Simulation summary

PBEsol+D3 gives a neutral As vacancy (site 2 of 5) in Ga6Al2P3As5 (Pm) (32-atom cell) (remark: doubtful) a cell spin magnetic moment of 0.478 Bohr magnetons and a maximum local spin moment of 0.143 Bohr magnetons.
r²SCAN+rVV10 predicts that P substituting for Se (site 2 of 4) in InGa3Se4 (Pmm2) (1 in 16) (remark: doubtful: the moment doesn't fit the electron count, so bands are partly filled on this k-mesh) has a cell spin magnetic moment of 0.562 Bohr magnetons and a maximum local spin moment of 0.175 Bohr magnetons.
r2SCAN predicts that a neutral Ga vacancy (site 4 of 4) in InGa₄Al₃N₈ (No. 6) (calculated in a cell of 64 atoms) has a cell spin magnetic moment of 3 Bohr magnetons and a maximum local spin moment of 0.639 Bohr magnetons.
PBEsol gives a neutral Te-on-Pb antisite defect (site 7 of 7) in Pb₇S₅SeTe (No. 44) (calculated in a cell of 28 atoms) (remark: doubtful) a cell spin magnetic moment of 0.137 Bohr magnetons and a maximum local spin moment of 0.037 Bohr magnetons.
r²SCAN+rVV10 gives Bi substituting for Sn in Sn6SiO8 (F-43m) (16.7% Bi) (remark: doubtful: the cells may be in different spin or electronic states, so their differences needn't come from the stated change) a cell spin magnetic moment of 1 Bohr magnetons and a maximum local spin moment of 0.457 Bohr magnetons.
PBEsol predicts that N substituting for O (site 4 of 4) in Sc₂TaNbO₈ (No. 5) (substituted fraction x = 1/32) has a cell spin magnetic moment of 1 Bohr magnetons.
r2SCAN gives a neutral Cd vacancy (site 2 of 3) in Mg₃Cd₃Se₄Te₂ (No. 1) (calculated in a cell of 24 atoms) (remark: doubtful: the moment doesn't fit the electron count, so bands are partly filled on this k-mesh) a cell spin magnetic moment of 1.65 Bohr magnetons and a maximum local spin moment of 0.232 Bohr magnetons.
r²SCAN+rVV10 predicts that Mo substituting for Hf in 1T-HfSe₂ (No. 164) (substituted fraction x = 1/9) has a cell spin magnetic moment of 2.047 Bohr magnetons and a maximum local spin moment of 1.683 Bohr magnetons.
r²SCAN+D3(BJ)-ATM predicts that a neutral O vacancy (site 1 of 3) in Sr₃IrO₆ (No. 14) (calculated in a cell of 40 atoms) (remark: not the ground state) has a cell spin magnetic moment of 8 Bohr magnetons and a maximum local spin moment of 1.337 Bohr magnetons.
r2SCAN gives Al substituting for B in tetragonal Fe₂B (No. 140) (substituted fraction x = 1/8) (remark: doubtful) a cell spin magnetic moment of 37.89 Bohr magnetons.
r²SCAN+D3(BJ)-ATM gives a neutral Nb vacancy in NbTeBr₃ (No. 13) (calculated in a cell of 40 atoms) a cell spin magnetic moment of 1 Bohr magnetons and a maximum local spin moment of 0.365 Bohr magnetons.
r²SCAN+D3(BJ) predicts that Fe substituting for Mo (site 4 of 4) in Mo₄S₇Te (No. 156) (substituted fraction x = 1/12) has a cell spin magnetic moment of 2.024 Bohr magnetons and a maximum local spin moment of 2.546 Bohr magnetons.
LDA gives a neutral Sc vacancy (site 4 of 4) in YSc₄AlN₆ (No. 8) (calculated in a cell of 24 atoms) (remark: doubtful) a cell spin magnetic moment of 0.405 Bohr magnetons and a maximum local spin moment of 0.208 Bohr magnetons.
TASK predicts that Lu substituting for Sn in α-PbO2-type SnO₂ (No. 60) (25% Lu doping) has a cell spin magnetic moment of 1 Bohr magnetons and a maximum local spin moment of 0.226 Bohr magnetons.
HSE12 gives Fe substituting for Pt (next to 12 Pt) in Pt7Cu (Fm-3m) (1 in 28) (remark: doubtful) a cell spin magnetic moment of 15.53 Bohr magnetons.
LDA predicts that Na substituting for Fe (8-fold site) in Fe₃Al₂Si₃ (No. 2) (substituted fraction x = 1/18) (remark: doubtful: the smearing may have much effect on the result) has a cell spin magnetic moment of 0.954 Bohr magnetons.